{"compound": "MgYAu2", "space_group": "Fm-3m", "method": "PET-OMAD-S (machine-learned potential)", "K_0 [GPa]": 91}
{"compound": "SrPdCuZn", "space_group": "R3m", "method": "DFT (PBEsol)", "K_0 [GPa]": 57}
{"compound": "Ca4AgAs", "space_group": "P2/m", "method": "HSE06+D3(BJ)", "K_0 [GPa]": 25}
{"compound": "TiWGeSi3", "space_group": "C2", "method": "DFT (PBEsol)", "K_0 [GPa]": 177}